Simulation summary

formula	space group	system	theory	DOS within ~0.2 eV of E_F [states/eV per atom]	spin polarization near the Fermi level [%]	largest single-site spin moment (m_max) [μB]
(100)-oriented NiCoFe surface	#107	3.7 Å film	r²SCAN	0.811	-62.87	3.039